First-principles data

Cd3 Hg2 S8 Zn3 (space group P3m1), -3% biaxial strain in the (0001) plane | Stillinger-Weber (force field) | elastic strain energy: 18.77 meV per atom | average in-plane stress (tensile positive): -4.316 GPa
CdCN2 (space group R-3m), +1.5% shear strain between [0001] and [11-20] | PET-OMat-S (machine-learned potential) | elastic strain energy: 0.189 meV per atom | shear stress: 0.272 GPa
ordered In0.2Al0.8P (space group Imm2), +6.75% shear strain between [100] and [001] | DFT (r2SCAN) | elastic strain energy: 18.83 meV per atom | shear stress: 4.163 GPa
ZrGeO4 (space group Cmmm), +1.6% biaxial strain in the (010) plane, other dimensions held | SevenNet-0 (machine-learned potential) | elastic strain energy: 9.833 meV per atom | average in-plane stress (tensile positive): 8.248 GPa
Ca3 Pb1 Sn2 Te6 (space group C2/m), +0.5% biaxial strain in the (001) plane | DFT (PBEsol) | elastic strain energy: 0.427 meV per atom | average in-plane stress (tensile positive): 0.429 GPa
As1 Bi1 O6 Sr1 (space group P312), -1.2% biaxial strain in the (0001) plane | r2SCAN+D3(BJ) | elastic strain energy: 3.740 meV per atom | average in-plane stress (tensile positive): -3.581 GPa
orthorhombic strontium zirconium trioxide (space group Pnma), +4.5% shear strain between [010] and [100] | rigid-ion Morse (force field) | elastic strain energy: 7.077 meV per atom | shear stress: 3.591 GPa
Ag4Al3 (space group Immm), +2% biaxial strain in the (001) plane, other dimensions held | PET-MAD-S 1.6 (machine-learned potential) | elastic strain energy: 7.276 meV per atom | average in-plane stress (tensile positive): 3.396 GPa
C1 Ge1 Si1 (space group Imm2), +3% uniaxial strain along [100] | optB88-vdW | elastic strain energy: 9.876 meV per atom | uniaxial tensile stress (negative in compression): 7.045 GPa
B2 CoGa (space group Pm-3m), +2% uniaxial strain along [001] | SG4 | elastic strain energy: 1.127 meV per atom | uniaxial tensile stress (negative in compression): 1.351 GPa
O12 Pb5 Sn3 (space group P1), +0.5% biaxial strain in the (001) plane | DFT (PBEsol) | elastic strain energy: 0.391 meV per atom | average in-plane stress (tensile positive): 0.846 GPa
ordered In0.75Al0.25As (space group P3m1), -0.75% biaxial strain in the (0001) plane | DFT (r2SCAN) | elastic strain energy: 1.279 meV per atom | average in-plane stress (tensile positive): -1.025 GPa
Ge1 Li2 Se3 (space group Imm2), +2% biaxial strain in the (001) plane, other dimensions held | DFT (PBEsol) | elastic strain energy: 4.034 meV per atom | average in-plane stress (tensile positive): 1.338 GPa
Al1 Ga1 N3 Sc1 (space group P3m1), +1.5% biaxial strain in the (0001) plane | DFT (PBEsol) | elastic strain energy: 7.044 meV per atom | average in-plane stress (tensile positive): 7.997 GPa
Al1 Ga2 P2 Sb1 (space group Cm), -2% biaxial strain in the (100) plane | AM05 | elastic strain energy: 8.906 meV per atom | average in-plane stress (tensile positive): -3.152 GPa
Be2SSe (space group P-4m2), +2% biaxial strain in the (100) plane, other dimensions held | DFT (r2SCAN) | elastic strain energy: 8.186 meV per atom | average in-plane stress (tensile positive): 4.099 GPa
Bi1 In1 O4 (space group P2/c), +3% biaxial strain in the (001) plane, other dimensions held | DFT (PBEsol) | elastic strain energy: 20.75 meV per atom | average in-plane stress (tensile positive): 7.866 GPa
Al2 Co2 Si1 (space group P-3m1), +2% uniaxial strain along [0001] | MACE-MPA-0 (machine-learned potential) | elastic strain energy: 4.245 meV per atom | uniaxial tensile stress (negative in compression): 5.101 GPa
ordered Ge0.5Si0.5O2 (space group Cmmm), +1.6% biaxial strain in the (010) plane, other dimensions held | vdW-DF2 | elastic strain energy: 8.941 meV per atom | average in-plane stress (tensile positive): 9.719 GPa
ordered Mg0.25Zn0.75Te (space group P-43m), +1.5% biaxial strain in the (110) plane | MACE-MPA-0+D3(BJ) (machine-learned potential) | elastic strain energy: 3.367 meV per atom | average in-plane stress (tensile positive): 1.202 GPa
CaAl2O4 (space group P21/m), +2.4% uniaxial strain along [100], other dimensions held | DFT (PBEsol) | elastic strain energy: 7.321 meV per atom | uniaxial tensile stress (negative in compression): 9.269 GPa
Ag4Cl3Br (space group I-42m), +1.5% uniaxial strain along [001], other dimensions held | DFT (PBEsol) | elastic strain energy: 0.732 meV per atom | uniaxial tensile stress (negative in compression): 0.592 GPa
barium carbonate (BaCO3) (space group R3m), +0.5% biaxial strain in the (0001) plane | DFT (PBEsol) | elastic strain energy: 0.218 meV per atom | average in-plane stress (tensile positive): 0.483 GPa
C54 titanium digermanide (space group Fddd), +1% biaxial strain in the (100) plane | PET-OMat-S (machine-learned potential) | elastic strain energy: 2.641 meV per atom | average in-plane stress (tensile positive): 2.594 GPa
Ag1 Au1 Cs2 Te2 (space group P-6m2), +1% uniaxial strain along [0001], other dimensions held | DFT (r2SCAN) | elastic strain energy: 0.386 meV per atom | uniaxial tensile stress (negative in compression): 0.330 GPa
As1 Rh1 Ti1 (space group F-43m), +2% uniaxial strain along [111], other dimensions held | MACE-MPA-0 (machine-learned potential) | elastic strain energy: 4.505 meV per atom | uniaxial tensile stress (negative in compression): 4.120 GPa
BiNbO4 (space group Cmc21), +0.75% uniaxial strain along [010] | DFT (r2SCAN) | elastic strain energy: 0.268 meV per atom | uniaxial tensile stress (negative in compression): 0.817 GPa
Al2PAs (space group P3m1), +1.2% biaxial strain in the (0001) plane | GFN1-xTB (tight binding) | elastic strain energy: 2.820 meV per atom | average in-plane stress (tensile positive): 1.733 GPa
B2NP (space group Pmn21), +1.8% shear strain between [100] and [010] | GFN1-xTB (tight binding) | elastic strain energy: 1.676 meV per atom | shear stress: 3.383 GPa
BN (space group P-6m2), +0.5% uniaxial strain along [0001] | vdW-DF-cx | elastic strain energy: 0.033 meV per atom | uniaxial tensile stress (negative in compression): 0.243 GPa
Cu2 Ni1 Sc3 (space group Cmmm), -3% biaxial strain in the (001) plane | PET-OMat-S (machine-learned potential) | elastic strain energy: 9.991 meV per atom | average in-plane stress (tensile positive): -3.199 GPa
ordered AlSb0.6As0.4 (space group Cm), +2.25% biaxial strain in the (001) plane, other dimensions held | SevenNet-0 (machine-learned potential) | elastic strain energy: 9.975 meV per atom | average in-plane stress (tensile positive): 2.500 GPa